Within MACE-MPA-0 (machine-learned potential), Sr2In2Bi (Cmmm) (remark: doubtful: it relaxed to a cell whose proportions differ from the given one's by over 8%) is found to have a formation energy of -0.54 eV/atom.